compound	space group	system	method	adsorption energy of Cl in the RPA [eV]
CuCr2Se4	Fd-3m	(111) surface, sites: 1	RPA, on RPBE's structures	-1.20